According to optB88-vdW//r2SCAN+rVV10, the reaction O-H* + MoOCl4 → O-MoOCl3* + HCl at a full inhibitor layer of aniline (bound by aniline + OH* → C6H6N* + H2O; 4.5 per nm²), less one molecule per cell, on amorphous Al2O3 with 7.2 OH per nm² (1.11 nm² cell) (remark: not checked against measurements; from a constrained structure, not a true saddle; one patch of a glass that a learned potential made; the slab has a lower form; the true top may be higher) has a transition-state energy (relative to the separated reactants) of 0.58 eV, an activation barrier (from the adsorbed state) of 1.86 eV and a shift of the transition-state energy by the inhibitor (inhibited less uninhibited surface, each at its best site) of 1.78 eV.
According to rev-vdW-DF2//r2SCAN+rVV10, the reaction F(g) → F(surface) on Mo(110) slab, initially bare, with F surface coverage of 28.6 atoms per square nanometre (0.84 nm² cell) (remark: r2SCAN+rVV10 missed its lab check; a rebuilt layer, which a real surface needn't reach) has a mean reaction energy (from zero up to this coverage) of -4.58 eV.
At the LAK on r2SCAN geometries level, an O atom (bonded to 3 Zn; to 4 Zn without the defect; 2.69 Å from the defect) at interstitial H (charge +1; as a hydroxyl; nearest metals Zn at 2.3 Å, In at 2.6 Å, Ga at 2.6 Å, Zn at 2.7 Å and In at 3.0 Å) in InGaZnO4 quenched into the amorphous state at 270 K ps⁻¹ (remark: such values missed their lab check; a learned potential made the glass) shows a quadrupole coupling C_Q of ¹⁷O of 5.88 MHz.
According to GGA-PBEsol, the band of the antisymmetric C-H stretch of CH3 bonded to Si (6 modes per cell) at the reacting site after the step O-H* + SiMe3(OEt) → O-SiMe3* + EtOH on amorphous SiO2 surface with 4.1 OH groups per nm² (1.5 nm² cell) (remark: such values missed their lab check in r2SCAN+rVV10; one small patch, and a learned potential made the glass; the product may have lower forms) has a harmonic wavenumber (intensity-weighted mean) of 3041 cm-1.
According to LDA on r2SCAN+rVV10 geometries, a substrate-free HfO2 film 5 cation layers thick, cut parallel to the (111) plane of the cubic Fm-3m crystal (with 4 H2O taken up on each face per 44 Å² cell) (remark: the same calculation in r2SCAN+rVV10 missed its lab check; the film left that phase as it relaxed, and what it became depends on the search; the bare film was held to its symmetry) has an energy change from the bare film (per H2O taken up, negative if favorable) of -1.431 eV.
At the r²SCAN level, Ca/Si co-substituted wurtzite AlN with cation-site fractions of 4.17% Ca and 4.17% Si (stress-free, one quasi-random Al44Ca2Si2N48 cell, single domain) (remark: not checked against measurements) shows a piezoelectric constant e33 of 1.44 C/m², a piezoelectric constant e31 of -0.56 C/m², a piezoelectric constant e15 of -0.33 C/m² and a piezoelectric constant e31,f of a clamped film of -0.99 C/m².
At the detailed balance with unit sticking on optB88-vdW//rev-vdW-DF2 level, CH2CNH adsorbed on Hf/N-terminated HfN(100) (remark: the same calculation in rev-vdW-DF2 missed its lab check on binding energies) shows a log10 of the desorption rate constant in s⁻¹ (200 °C) of -10.1, a log10 of the desorption rate constant in s⁻¹ (300 °C) of -5.2 and a log10 of the desorption rate constant in s⁻¹ (400 °C) of -1.8.
At the HSE06 (partly with r2SCAN force constants) + T-matrix and Boltzmann transport level, a H-on-As substitution in zincblende aluminum arsenide [F-43m] (charge +2, H relaxed off the site, no free-carrier scattering) (remark: the same calculation in r2SCAN missed its lab check on dopants that give free carriers; the defect's scattering is probably a little low) shows a lattice thermal conductivity at 300 K (1e17 defects/cm³) of 99.4 W/(m K), a lattice thermal conductivity at 300 K (1e18 defects/cm³) of 94.1 W/(m K), a lattice thermal conductivity at 300 K (1e19 defects/cm³) of 65.6 W/(m K), a lattice thermal conductivity at 300 K (1e20 defects/cm³) of 25.2 W/(m K) and a lattice thermal conductivity at 300 K (1e21 defects/cm³) of 7.98 W/(m K).
According to LDA, t-ZrO2 (P42/nmc) (stress-free) has a computed band gap of 3.98 eV.
At the HSE06-D3(BJ)//r2SCAN+rVV10 level, the reaction N-H* + MoCp2H2 → N-MoH(C5H5)2* + H2 (MoCp2H2 = bis(cyclopentadienyl)dihydridomolybdenum) at a full inhibitor layer of acetylacetone (enol) (bound by Hacac + NH2* → C5H7O2* + NH3; 3.4 per nm²), less one molecule per cell, on a-Si3N4 with an areal density of 4.3 per nm² for NH2 and 4.3 per nm² for NH (1.16 nm² cell) (remark: not checked against measurements; its edge-sharing tetrahedra may be unusually reactive; one patch of a glass that a learned potential made; the slab has a lower form) shows a reaction energy (from the separated reactants to the adsorbed products) of 1.55 eV.
According to rev-vdW-DF2//r2SCAN+rVV10, the etch step (*Ge)(*GeH)2GeF + HF(g) + NH3(g) → (*Ge)(*GeH)GeF2 + *GeH2 + NH3(g) (HF breaking the Ge-Ge chain bond, with NH3 as the proton's relay) on H/Ge(110) at a coverage of one H on every top-layer Ge atom (1.36 nm² cell) (remark: not checked against measurements) has a co-adsorption energy of both molecules before reaction (negative if bound) of -0.96 eV, a reaction energy (from the separated reactants to the separated products) of 0.53 eV, a reaction energy (from the separated reactants to the adsorbed products, before desorption) of 0.30 eV and a desorption energy of the gaseous product of 0.23 eV.
According to transition-state theory on rev-vdW-DF2//r2SCAN+rVV10 (no better than guessing on published processes), the initial uptake of RuO4 after the inhibitor pivalic acid (100 Pa; a full layer wherever it stays) on clean TiN(100) vs. a-SiO2 with 4.1 OH/nm² (precursor at 10 Pa) (remark: this method missed its lab check on sticking probabilities; first steps on ideal surfaces, not a film's selectivity; one patch of a glass that a learned potential made; the slab has a lower form; this approach missed its lab check on selectivity; uptake on TiN(100) is rough) has a log10 of the uptake rate on TiN(100) over that on SiO2 (150 °C) of 1.7.